First-principles data

## gaseous Zr(NHMe)(OMe)3, name: trimethoxo(methylamido)zirconium
ωB97X-D3(BJ) results
stockholder (Hirshfeld) charge on Zr: 0.82 e
Hirshfeld charge on the methylamido ligand: -0.17 e
Hirshfeld fragment charge of each methoxido ligand: -0.21 e

## amorphous 1:2:1 indium-gallium-zinc oxide, O atom (bonded to 1 In, 1 Ga and 1 Zn; 2.99 Å from the defect) at interstitial H (charge +1; as a hydroxyl; nearest metals Ga at 2.4 Å, Ga at 2.4 Å, Ga at 2.7 Å, Ga at 2.8 Å and Ga at 3.2 Å)
HSE06 on r2SCAN geometries results
remark: such values missed their lab check; a learned potential made the glass; includes a lasting rearrangement of the glass
¹⁷O NMR quadrupolar coupling parameter C_Q: 5.88 MHz

## amorphous 3:1:1 indium-gallium-zinc oxide, Ga atom (neighbours O at 1.84, 1.88 and 1.89 Å; H at 1.59 Å; nearest metal Ga at 2.88 Å; 1.59 Å from the defect) at an O vacancy holding one H (charge -1; as H on metal; the missing O was bonded to 2 In and 1 Ga; nearest metals Ga at 1.9 Å, In at 2.2 Å, In at 2.5 Å, In at 3.5 Å and In at 3.7 Å)
LAK ΔSCF on r2SCAN geometries results
remark: not checked against measurements; a learned potential made the glass; it may ionize in a larger cell; metals trap two of the electrons, and in HSE06 such forms are almost never as stable as charge +1; without the cell's charged background, about 0.2 eV higher per unit of positive charge
core-electron binding energy shift ΔCEBE of Ga 2p from the Ga mean in the defect-free film: 0.05 eV

## gaseous TaF5, partial pressure 10 Pa in 100 Pa of N2
CCSD(T)//PBE0-D3(BJ) results
remark: not checked against measurements
log10 of the equilibrium fraction of formula units present as monomers at 100 °C: -2.5
log10 of the equilibrium fraction of formula units present as monomers at 200 °C: -0.2
log10 of the equilibrium fraction of formula units present as monomers at 300 °C: 0.0
log10 of the equilibrium fraction of formula units present as monomers at 400 °C: 0.0

## pristine TiN(100), reaction [C5H9O2]* + MoCl5 → Cl* + [C5H9O2]MoCl4* at a full inhibitor layer of pivalic acid (bound by tBuCOOH → C5H9O2* + ½ H2; 3.9 per nm²), 1.78 nm² supercell
rev-vdW-DF2//r2SCAN+rVV10 results
remark: not checked against measurements; from a constrained structure, not a true saddle; the adsorbed precursor is ionized, so this holds only at about one per cell; the reference layer relaxed to a lower form
energy barrier with respect to the adsorbed state: 3.97 eV

## amorphous InGaZnO4, O atom (neighbours Zn at 1.86 Å (which has 4 O), Ga at 2.03 Å (6 O), Zn at 2.11 Å (5 O), In at 2.24 Å (6 O)), pristine, quenched model 7, 1 eV broadening, energies calibrated against the measured ZnO peak
LAK with a full core hole on r2SCAN geometries results
remark: not checked against measurements; a learned potential made the glass
peak absorption cross section at the oxygen K edge (1st peak out of 2): 1.07 Mb
oxygen K-edge photoabsorption cross section at peak 2 of 2: 0.80 Mb

## the reaction Mo(OH)* → MoO* + H* on Si-terminated tetragonal MoSi2(112)
harmonic transition-state theory on r2SCAN+rVV10//rev-vdW-DF2 results
remark: the same calculation in rev-vdW-DF2 missed its lab check on barriers
log10 of the forward rate coefficient in s⁻¹ at 200 °C: -1.8
log10 of the forward rate coefficient in s⁻¹ at 300 °C: 0.7
log10 of the forward rate coefficient in s⁻¹ at 400 °C: 2.4
log10 of the site-normalized backward rate constant in s⁻¹ at unit coverages, 300 °C: -2.3

## clean a-HfO2 slab, reaction SiMe3(NMe2) → SiMe3* + NMe2* (dissociative adsorption), 1.19 nm² supercell
RPBE//r2SCAN+rVV10 results
remark: not checked against measurements; one patch of a glass that a learned potential made
reactant adsorption energy (negative if bound): 0.19 eV
relative energy of the product (non-interacting reactants taken as zero): -0.40 eV
reaction energy (from the separated reactants to the product, at the best site found): -0.52 eV